We ran r2SCAN on AlAu2Mn [Fm-3m] and found that its largest local moment is 4.10 Bohr magnetons, its magnetic polarization J is 0.75 T, its absolute spin polarisation at the Fermi level is 31 % and its min(E_non-FM) − EFM is 5 meV per magnetic atom. As measured, it has a saturation magnetisation of 0.406 T (0 K).

We ran r2SCAN+U on O8TlV4 [Cm] and found that its magnetic moment per atom is 0.38 μB/atom.

When wurtzite mercury sulfide [P63mc] is calculated with r2SCAN+rVV10, the magnetic moment per atom is 0.00 μB/atom.

We ran r2SCAN on the (10-17) surface of Ca2Pd3Cu [R-3m] and found that its surface energy per unit area is 1.20 J m⁻².